compound; case; functional; height of the Mo atom above its initial position at 13.31 fs [Å]; height of the Mo atom above its initial position at 25.01 fs [Å]; height of the Mo atom above its initial position at 42.11 fs [Å]; height of the Mo atom above its initial position at 62.17 fs [Å]; height of the Mo atom above its initial position at 85.78 fs [Å]; height of the Mo atom above its initial position at 112.5 fs [Å]
initially clean Mo(110) with 4.8 Cl atoms added per nm²; recoil ejection of Mo from the surface, Mo kicked along the outward surface normal with 9.989 eV, bonded by 10 Mo-Mo and 2 Mo-Cl bonds, 1.82 Å beneath the topmost atom, 0.84 nm² supercell, T = 0 K, single trajectory; r2SCAN molecular dynamics; 0.58; 1.02; 1.55; 2.07; 2.58; 3.06